According to HISS, Zr on Cd's site in zinc-blende CdTe in F-43m (net spin 0 μB at charge +2 and 1 μB at charge +1) (remark: such values missed their lab check) has an emission width at 0 K (electron capture at charge +2) of 0.16 eV and an emission width at 0 K (hole capture at charge +1) of 0.15 eV.
According to HISS, the hafnium-vacancy pair (Hf_Ga–V_Ga) in monoclinic gallium sesquioxide (4-fold O-coordinated Ga site (mean distance 1.84 Å) and 4-fold O-coordinated Ga site (mean distance 1.84 Å), total magnetic moment 2 μB for q = 0 and 1 μB for q = -1) (remark: it has rearranged away from the named sites; one charge is never the lowest (negative U); such values missed their lab check) has an emission width at 0 K (electron capture at charge 0) of 0.58 eV.